Calculated properties

scalar-relativistic PBE0 run on an isolated pair of neutral C and La atoms, lowest electronic state found, relative to the separate atoms (remark: not checked against measurements) finished: interaction energy (0.45 Å apart) = 931.4 eV, interaction energy (0.5 Å apart) = 687.5 eV, interaction energy (0.6 Å apart) = 391.1 eV, interaction energy (0.7 Å apart) = 236.1 eV, interaction energy (0.8 Å apart) = 147.8 eV, interaction energy (0.9 Å apart) = 92.17 eV
PBEsol + Boltzmann transport with a constant relaxation time run on rock-salt YP in Fm-3m, r2SCAN structure (remark: the same calculation in r2SCAN missed its lab check on Hall coefficients for a constant mean free path) finished: ordinary weak-field Hall coefficient at 295 K (negative if electron-like) = -13.1 ×10⁻¹⁰ m³/C
rev-vdW-DF2//r²SCAN+rVV10 run on GaN(0001), with OH on three in four of the top Ga atoms and H2O on the rest, after adsorbing 7.6 HCl per nm², removal of one surface atom as NH3(g), 1.05 nm² cell (remark: not checked against measurements; a rebuilt layer, which a real surface needn't reach; an upper bound; the polar slab has an unscreened field; the starting surface has a lower form) finished: removal energy (at the easiest site found, with any ligands taken from the surface) = 1.48 eV
transition-state theory on rev-vdW-DF2//r²SCAN+rVV10 run on bare TiN(100), reaction [C2H3O2]* + MoOCl4 → Cl* + [C2H3O2]MoOCl3* at a full inhibitor layer of acetic acid (bound by AcOH → C2H3O2* + ½ H2; 5.6 per nm²), 1.78 nm² cell, gas at 10 Pa (remark: not checked against measurements; an unconfirmed saddle; each molecule is taken to wait as the bound ion; the adsorbed precursor is ionized, so this holds only at about one per cell; with estimated vibrations) finished: Arrhenius activation energy of the reaction from the adsorbed state (400 °C) = 2.31 eV, log10 of the rate constant of the reaction from the adsorbed state in s⁻¹ (400 °C) = -6.4, log10 of the forward rate per site in s⁻¹, ignoring the reverse reaction (400 °C) = -7.2
ωB97X-D3(BJ) run on the reactant complex of the gas-phase abstraction Cu(iPr-amd) + OH → Cu(CH3CH(CH2)NC(CH3)NCH(CH3)CH3) + H2O, doublet; iPr-amd: N,N'-diisopropylacetamidinate finished: entropy at 298 K and 1 bar relative to the separated reactants = -136.4 J/(mol K), Cu-O distance (additional bond between the two reactants) = 1.78 Å, Cu-O Mayer bond order (additional bond between the two reactants) = 1.06, total Hirshfeld charge on the first reactant's atoms = 0.38 e, net spin population on the first reactant's atoms = 0.84
r2SCAN meta-GGA run on niobium solute at the Σ9 (221)[11̄0] coincidence-site-lattice symmetric tilt boundary in bcc molybdenum, substituting for Mo 0.6 Å from the boundary plane, one solute atom per 0.89 nm² (remark: this method missed its lab check) finished: segregation energy from a substitutional site in bulk Mo (negative if bound) = -0.01 eV
a collision-limit estimate on PBE0-D3(BJ) run on gas-phase reaction GaCl3(PMe3) → GaCl3 + PMe3 (remark: not checked against measurements) finished: log10 of an upper bound on the high-pressure rate constant in s⁻¹ (200 °C) = 0.8, log10 of an upper bound on the high-pressure rate constant in s⁻¹ (300 °C) = 3.9, log10 of an upper bound on the high-pressure rate constant in s⁻¹ (400 °C) = 6.0
r2SCAN meta-GGA run on cubic Ca in Im3̄m, no. 229, r2SCAN structure (remark: the lattice has imaginary phonons at 295 K in one or more functionals) finished: product ρλ of resistivity and mean free path (constant mean free path) = 11.0 ×10⁻¹⁶ Ω m²
r²SCAN with semicore states run on amorphous In-Zn-O with In:Zn = 1:1, O atom (bonded to 3 In and 1 Zn at 2.03 to 2.38 Å), defect-free, quenched sample 3 (remark: such values missed their lab check; a learned potential made the glass) finished: quadrupole coupling C_Q of ¹⁷O = 2.22 MHz
CCSD(T)//ωB97X-D3(BJ) run on the gas-phase ion-pair formation e⁻ + IrHCl3 → IrHCl2⁺ + Cl⁻ + e⁻ (remark: not checked against measurements) finished: thermochemical threshold energy at 0 K = 8.51 eV
optB88-vdW//rev-vdW-DF2 run on Hf(NH3)Br4 adsorbed on Hf/N-terminated HfN(100) (remark: the same calculation in rev-vdW-DF2 missed its lab check; the program warned about an electronic state) finished: formation energy (against Hf(s), HBr(g), NH3(g) and H2(g)) = -11.60 eV
scalar-relativistic r²SCAN run on free pair of neutral oxygen and rubidium atoms, lowest electronic state found, relative to the separate atoms (remark: not checked against measurements) finished: interaction energy (1 Å apart) = 43.59 eV, interaction energy (1.1 Å apart) = 25.51 eV, interaction energy (1.2 Å apart) = 14.92 eV, interaction energy (1.3 Å apart) = 8.597 eV, interaction energy (1.4 Å apart) = 4.671 eV, interaction energy (1.5 Å apart) = 2.098 eV